Computed values

| Formula | System | Method | Remark | Result |
|---|---|---|---|---|
| vacuum-separated ZrO2 (100) slab containing 6 cation layers and constructed from the monoclinic structure (space group P21/c) | +1.5% in-plane biaxial strain, unpassivated | r²SCAN+rVV10 | not checked against measurements | vertical distance from cation layer 1 to cation layer 2, counted from the surface and averaged over the upper and lower faces 2.178 Å; vertical distance from cation layer 2 to cation layer 3, counted from the surface and averaged over the upper and lower faces 2.783 Å; vertical distance from cation layer 3 to cation layer 4, counted from the surface and averaged over the upper and lower faces 2.223 Å |
| a-In–Ga–Zn–O with cation ratio In:Ga:Zn = 2:3:1 | O atom (bonded to 1 Ga and 3 Zn; 3.22 Å from the defect) at an O vacancy holding one H (charge +1; as H on metal; the missing O was bonded to 1 In, 2 Ga and 1 Zn; nearest metals Ga at 2.0 Å, Ga at 2.2 Å, Zn at 2.2 Å, In at 2.6 Å and Ga at 2.9 Å) | r²SCAN | such values missed their lab check; a learned potential made the glass; includes a lasting rearrangement of the glass | NQCC C_Q for ¹⁷O -1.65 MHz; ηQ 0.36 |
| gaseous CoF2(OH) | name: difluoro(hydroxo)cobalt | binary-encounter-Bethe (BEB) theory on Hartree-Fock orbitals with an ωB97M-V threshold | not checked against measurements; Hartree-Fock's electronic state may differ from DFT's | total ionization cross section at an incident electron energy of 15 eV 0.101 Å²; total ionization cross section at an incident electron energy of 20 eV 0.807 Å²; total ionization cross section at an incident electron energy of 30 eV 2.63 Å²; total ionization cross section at an incident electron energy of 50 eV 4.69 Å²; total ionization cross section at an incident electron energy of 70 eV 5.61 Å²; total ionization cross section at an incident electron energy of 100 eV 6.07 Å² |
| gaseous C2H5Br | name: bromoethane | ωB97M-V//ωB97X-D3(BJ) | - | Br 4p character of the excess-electron orbital in the fragmented anion 98 %; r_rms of the excess-electron orbital (fragmented anion) 1.4 Å |